crystal & case & method & Si-Br distance (bond that the reaction forms) [Å] & Si-Br Mayer bond order (bond that the reaction forms) \\
\hline
entrance-channel complex of the gas-phase TaH$_{3}$Br$_{2}$ + SiH$_{4}$ → TaH$_{4}$Br + SiH$_{3}$Br exchange reaction & calculated as a singlet & ωB97X-D3(BJ) & 3.44 & 0.04 \\
WBr₅···SiH₃N(CH₃)₂ reactant complex on the gas-phase ligand-exchange pathway to W(N(CH₃)₂)Br₄ + SiH₃Br & doublet state & ωB97X-D3(BJ) & 3.15 & 0.08 \\